{"compound": "a-SiO2 with 4.1 surface OH sites per nm²", "system": "band of the antisymmetric Mo-Cl stretch of Cl bonded to Mo (one mode per cell) at the reacting site after the step O-H* + (O)2MoCl3* → (O)3MoCl2* + HCl (earlier: MoCl5 binds at O-H and loses Cl as HCl, then the grafted group loses Cl as HCl to another O-H), supercell cross-section 1.5 nm²", "method": "r²SCAN+rVV10", "remark": "not checked against measurements; one small patch, and a learned potential made the glass; the product may have lower forms; less sure, as it couples to atoms that were held", "IR band intensity per simulation cell (electric field along the surface normal) [km/mol]": 12}